Task: estimate the DD-r2SCAN result for W on Ga's site in β-Ga2O3 (space group C2/m) (in its lowest form at each charge) (remark: not checked against measurements).
Answer: relaxation volume (charge +3, Fermi level at the valence band top) 6.6 Å³, relaxation volume (charge +3, Fermi level at the conduction band bottom) 28.2 Å³, slope of the formation energy with tensile biaxial strain in the (001) plane (charge +3, Fermi level at the valence band top) -60 meV/% and slope of the formation energy with tensile strain under uniaxial stress along [100] (charge +3, Fermi level at the valence band top) 32 meV/%

Q: What does DD-r2SCAN give for a Ni interstitial in alpha-aluminum oxide (in its lowest form at each charge) (remark: not checked against measurements)?
A: The relaxation volume (charge 0) is 11.3 Å³, the slope of the formation energy with tensile biaxial strain in the (001) plane (charge 0) is -245 meV/%, the slope of the formation energy with tensile strain under uniaxial stress along [100] (charge 0, minimum over orientations) is -97 meV/% and the slope of the formation energy with tensile strain under uniaxial stress along [100] (charge 0, maximum over orientations) is -78 meV/%.

Q: What does r²SCAN give for interstitial Cu in Cu3Al (space group Pmmn) (with the a axis shorter than b) (remark: a host atom left its site as it relaxed; another form has nearly the same energy)?
A: The relaxation volume (192-site supercell) is 22.5 Å³, the distance from the defect atom to the nearest Cu atom is 2.14 Å and the Bader charge of the Cu defect atom is -0.82 e.

Q: What does DD-r2SCAN give for In-site Cu in bixbyite indium(III) oxide (space group #206) (in its lowest form at each charge) (remark: the spin is unsure; not checked against measurements)?
A: The relaxation volume (charge +1, Fermi level at the valence band top) is -6.5 Å³ and the relaxation volume (charge +1, Fermi level at the conduction band bottom) is -0.8 Å³.

Task: estimate the r²SCAN result for a lattice vacancy in diamond (carbon) (in its lowest form at each charge) (remark: the spin is unsure).
Answer: relaxation volume (charge 0) 0.8 Å³, slope of the formation energy with tensile biaxial strain in the (001) plane (charge 0, minimum over orientations) -112 meV/%, slope of the formation energy with tensile biaxial strain in the (001) plane (charge 0, maximum over orientations) -7 meV/%, slope of the formation energy with tensile strain under uniaxial stress along [110] (charge 0, minimum over orientations) -55 meV/% and slope of the formation energy with tensile strain under uniaxial stress along [110] (charge 0, maximum over orientations) -3 meV/%

Q: What does r²SCAN give for a H interstitial in zinc telluride (ZnTe) (space group #216) (in its lowest form at each charge) (remark: not checked against measurements)?
A: The relaxation volume (charge -1, Fermi level at the valence band top) is 4.7 Å³, the relaxation volume (charge -1, Fermi level at the conduction band bottom) is -11.5 Å³, the slope of the formation energy with tensile biaxial strain in the (001) plane (charge -1, Fermi level at the valence band top, minimum over orientations) is -17 meV/%, the slope of the formation energy with tensile biaxial strain in the (001) plane (charge -1, Fermi level at the valence band top, maximum over orientations) is -6 meV/%, the slope of the formation energy with tensile strain under uniaxial stress along [110] (charge -1, Fermi level at the valence band top, minimum over orientations) is -11 meV/% and the slope of the formation energy with tensile strain under uniaxial stress along [110] (charge -1, Fermi level at the valence band top, maximum over orientations) is 5 meV/%.

Q: What does DD-r2SCAN give for Si-site Rh in zinc-blende SiGe (space group #216) (an ordered alloy, in its lowest form at each charge) (remark: the same atoms are lower as another defect; the spin is unsure; not checked against measurements)?
A: The relaxation volume (charge -1, Fermi level at the valence band top) is -2.1 Å³, the relaxation volume (charge -1, Fermi level at the conduction band bottom) is 0.6 Å³, the slope of the formation energy with tensile biaxial strain in the (001) plane (charge -1, Fermi level at the valence band top, minimum over orientations) is -68 meV/%, the slope of the formation energy with tensile biaxial strain in the (001) plane (charge -1, Fermi level at the valence band top, maximum over orientations) is 56 meV/%, the slope of the formation energy with tensile strain under uniaxial stress along [110] (charge -1, Fermi level at the valence band top, minimum over orientations) is -123 meV/% and the slope of the formation energy with tensile strain under uniaxial stress along [110] (charge -1, Fermi level at the valence band top, maximum over orientations) is 57 meV/%.

Task: estimate the DD-r2SCAN result for B on Mg's site next to interstitial H in MgO (space group Fm-3m) (in its lowest form at each charge) (remark: not checked against measurements).
Answer: relaxation volume (charge +2, Fermi level at the valence band top) 6.4 Å³, relaxation volume (charge +2, Fermi level at the conduction band bottom) 27.1 Å³, slope of the formation energy with tensile biaxial strain in the (001) plane (charge +2, Fermi level at the valence band top, minimum over orientations) -125 meV/%, slope of the formation energy with tensile biaxial strain in the (001) plane (charge +2, Fermi level at the valence band top, maximum over orientations) -89 meV/%, slope of the formation energy with tensile strain under uniaxial stress along [110] (charge +2, Fermi level at the valence band top, minimum over orientations) -86 meV/% and slope of the formation energy with tensile strain under uniaxial stress along [110] (charge +2, Fermi level at the valence band top, maximum over orientations) 3 meV/%